{"formula": "Ag2Al5", "sg": "I4/mmm", "xc": "DFT (r2SCAN)", "density of states within about 0.4 eV of the Fermi energy [states/eV per atom]": 0.338}
{"formula": "orthorhombic LaTiO₃", "case": "bromine-on-oxygen substitution (4-fold site), 1 in 24", "xc": "DFT (r2SCAN)", "unit cell dimension a [Å]": 5.600, "lattice constant b [Å]": 8.175, "lattice parameter c [Å]": 5.592, "average distance from the dopant site to its 2 nearest neighbors [Å]": 2.412, "volume change per atom [%]": 4.200}
{"formula": "(112̄0) La₂BiTe surface", "sg": "R3̄m", "case": "9.2 Å film", "xc": "MVS", "density of states within about 0.2 eV of the Fermi energy [states/eV per atom]": 0.559}
{"formula": "(112̄0) RhPtCu₂ surface", "sg": "R3m", "case": "5.3 Å film", "xc": "PET-OMAD-S (machine-learned potential)", "γ_surf [J/m^2]": 2.2}
{"formula": "Rh₂Ni₃", "case": "(0001) film, about 10 Å thick ({111} on the underlying cubic axes), with Pt for the outermost Ni", "xc": "hybrid DFT (HSE06)", "work function [eV]": 5.8}
{"formula": "(010) Rb₂TlBr₃ surface", "sg": "Immm", "case": "10.1 Å film", "xc": "DFT-PBEsol", "theoretical minimum direct band gap [eV]": 3.807}
{"formula": "(001) BaAuGa₂ surface", "sg": "Cmcm", "case": "7.2 Å film", "xc": "r²SCAN+SOC", "remark": "doubtful: it includes the strain energy of another functional's geometry", "γ_surf [J/m^2]": 0.7}
{"formula": "Fe8Al3", "sg": "R-3m", "xc": "PBEsol+SOC", "net magnetic moment μ [μ_B/atom]": 1.4}
{"formula": "(100) TiAl₆ surface", "sg": "C2/m", "case": "9.5 Å film", "xc": "DFT-PBEsol", "γ_surf [J/m^2]": 1.1}
{"formula": "(100) Ag₂HgSiSe₄ surface", "sg": "I4̄2m", "case": "8.8 Å film", "xc": "WC", "VBM depth below vacuum [eV]": 5.3}
{"formula": "Ag₂AuGaF₆", "sg": "C2/m", "case": "neutral antisite gold on the silver sublattice, 30-atom cell", "xc": "DFT-PBEsol", "average displacement of first-nearest-neighbor atoms away from the defect site [Å]": -0.004, "maximum host-atom displacement [Å]": 0.075}
{"formula": "Rb₄RhO₄", "sg": "C2/m", "xc": "hybrid DFT (HSE06)", "photon energy at which the absorption coefficient reaches 10 μm⁻¹ [eV]": 2.757, "reflectance at 589 nm [%]": 12.24, "index of refraction at 589 nm": 2.076, "extinction coefficient κ (λ = 589 nm)": 0.000, "index of refraction at 193 nm": 2.021, "extinction coefficient κ (λ = 193 nm)": 0.308}